{"formula": "acid dissociation [Ru(C2H6O7P2)(H2O)4]⁺ ⇌ [Ru(C2H5O7P2)(H2O)4] + H⁺ in water", "case": "ligand, in any protonation state: 1-hydroxyethane-1,1-diphosphonate", "xc": "ωB97M-V/SMD//B3LYP-D4 with no outer waters and a literature proton hydration energy", "remark": "this method missed its lab check; the method's mean absolute error on like measurements is 4.1 log units", "−log₁₀ K_a (T = 25 °C)": -1.0, "standard reaction free energy ΔG° at 25 °C [kJ/mol]": -5.9}
{"formula": "zinc-blende SiGe", "case": "native Si interstitial (Si_i), an ordered alloy, charge 0, atom: Ge with 2 Ge at 2.43 to 2.63 Å and 5 Si at 2.48 to 2.92 Å, part of the defect", "xc": "HSE06 ΔSCF on r2SCAN geometries", "remark": "such values missed their lab check; one k-point can split like atoms by about 0.3 eV", "E_B(Ge 2p) − E_B(Ge 2p, perfect crystal) [eV]": -0.04}
{"formula": "amorphous In-Ga-Zn oxide (In:Ga:Zn = 3:1:1)", "case": "metal with a share of the trapped electrons at an O vacancy (charge 0)", "xc": "HSE06 on r2SCAN geometries", "remark": "such values missed their lab check; a learned potential made the glass; some sites may ionize in a larger cell", "mean absolute ⁷¹Ga quadrupolar coupling constant C_Q over 6 sites where that atom is Ga [MHz]": 17.8, "absolute ⁷¹Ga C_Q (lowest of 6 sites where that metal is Ga) [MHz]": 12.0, "highest gallium-71 quadrupolar coupling magnitude C_Q across 6 sites where the atom is gallium [MHz]": 28.2, "1σ scatter in the magnitude of C_Q(⁷¹Ga) over 6 sites occupied by Ga [MHz]": 5.6}
{"formula": "anatase TiO2 supercell of 8 formula units with 4 Sc and 4 Ta substituting for Ti", "case": "space group P2/c, lowest-energy configuration sampled, fully relaxed at zero pressure, a ≤ b in the parent anatase frame", "xc": "PBEsol on r2SCAN+rVV10 geometries", "remark": "not checked against measurements", "average Born effective charge of O along the a axis [e]": -2.66, "mean Born effective charge Z*_bb of O [e]": -2.66, "Born effective charge along c averaged over all O ions [e]": -2.49}
{"formula": "4H-silicon carbide", "sg": "P63mc", "case": "Ir substituting for Si (Ir_Si), hexagonal Si site, spin moment 1 μB in charge state 0 and 2 μB in charge state -1", "xc": "DFT (r2SCAN)", "ΔQ in the one-dimensional configuration coordinate diagram (0/-1) [amu^½ Å]": 0.60, "peak atomic displacement for the 0/-1 charge-state pair [Å]": 0.07}
{"formula": "SH⁺ + SiF2 + 2e⁻ fragmentation channel of gas-phase SiF2(SH) under electron impact", "xc": "ωB97M-V//ωB97X-D3(BJ)", "remark": "not checked against measurements", "thermochemical threshold at 0 K [eV]": 11.99}
{"formula": "clean Ru(0001)", "case": "C atom (bonded to N and 2 C) of intact adsorbed aniline, at a coverage of 0.99/nm²", "xc": "r2SCAN ΔSCF on r2SCAN+rVV10 geometries", "remark": "not checked against measurements", "core-level C 1s binding-energy shift (relative to C bonded to N and 2 C in gaseous aniline, after adding the adsorbate-free surface's work function) [eV]": -0.38, "initial-state part of the C 1s shift (relative to C bonded to N and 2 C in gaseous aniline, after adding the adsorbate-free surface's work function) [eV]": 2.86, "final-state (screening) part of the C 1s shift (relative to C bonded to N and 2 C in gaseous aniline, after adding the adsorbate-free surface's work function) [eV]": -3.24}
{"formula": "amorphous InGaZnO4 cooled from the melt at 3 K/ps", "case": "Zn atom (bonded to 4 O and 1 H; to 4 O without the defect; 1.85 Å from the defect) at an O vacancy holding two H (charge 0; as two H on metals; the missing O was bonded to 3 Ga; nearest metals Ga at 1.6 Å, Ga at 2.1 Å, Ga at 2.8 Å, Ga at 2.9 Å and Zn at 3.3 Å)", "xc": "HSE06 on r2SCAN geometries", "remark": "such values missed their lab check; a learned potential made the glass; includes a lasting rearrangement of the glass; the sign means little, as η is near 1", "⁶⁷Zn NMR quadrupolar coupling parameter C_Q [MHz]": -14.6}
{"formula": "monoclinic hafnium oxide", "case": "Mo at an interstitial site (Mo_i), total spin moment of 1 μB in the +3 charge state and 2 μB in the +2 charge state, with a metastable structure in the +3 charge state", "xc": "HISS", "ΔQ in the one-dimensional configuration coordinate diagram (+3/+2) [amu^½ Å]": 2.00, "peak atomic displacement for the +3/+2 charge-state pair [Å]": 0.10}
{"formula": "process CrO(g) + e⁻ → Cr⁺(g) + O(g) + 2e⁻", "xc": "CCSD(T)//ωB97X-D3(BJ)", "remark": "not checked against measurements; a large triples correction", "thermochemical threshold at 0 K [eV]": 11.36}
{"formula": "copper", "sg": "Fm-3m", "case": "substitutional Al impurity (Al_Cu)", "xc": "PBEsol + defect scattering theory", "dρ_0/dc (c → 0) [μΩ cm per at.%]": 1.07}
{"formula": "rhombohedral perovskite lanthanum aluminate", "case": "Al vacancy (V_Al), ground-state configuration in each charge state", "xc": "DD-r2SCAN", "remark": "rough, as the host's stress is far from linear; not checked against measurements", "relaxation volume of the defect with charge -3, electron chemical potential at the VBM [Å^3]": 9.3, "relaxation volume for q = -3, E_F at the CBM [Å^3]": 13.3, "slope of defect formation energy vs. (001) biaxial tensile strain, charge state -3, Fermi level at VBM [meV/%]": -178, "strain coefficient of the formation energy for uniaxial stress along [100], tension positive, charge state q = -3, E_F = VBM [meV/%]": -42}
{"formula": "δ-ZnCl2(100)", "case": "reaction Zn(N2H4)2* + 2 Cl* → Zn vacancy + ZnCl2(N2H4)2(g) at a top Zn atom (originally bonded to 4 Cl), 1.82 nm² cell", "xc": "RPBE//r2SCAN+rVV10", "remark": "not checked against measurements", "energy required for desorption of the etch product [eV]": 0.73}
{"formula": "amorphous indium-zinc oxide (1:3 In:Zn)", "case": "In atom (bonded to 5 O at 2.07 to 2.39 Å), quenched sample no. 2, free of defects", "xc": "LAK on r2SCAN geometries", "remark": "such values missed their lab check, which had only other elements; a learned potential made the glass", "QCC C_Q for In-115 [MHz]": 298}
{"formula": "ionizing collision of an electron with a free PtO2 molecule producing PtO + O⁺ + 2e", "xc": "B2GP-PLYP-D3(BJ)//ωB97X-D3(BJ)", "remark": "not checked against measurements", "thermochemical threshold at 0 K [eV]": 19.02}
{"formula": "amorphous HfO2 on amorphous InGa3Zn2O8", "case": "O atom (bonded to 1 Zn at 2.06 Å and 3 Hf at 2.15 to 2.20 Å; 4.7 Å from the defect's centre; 2.6 Å into the amorphous HfO2 from the interface) at an O vacancy (charge +2; 5.8 Å into the amorphous HfO2 from the interface) in a stack", "xc": "HSE06 ΔSCF", "remark": "atoms' shifts narrowly missed their lab check; one small model of the interface", "change in the same atom's O 1s binding energy on introducing the defect [eV]": 0.97}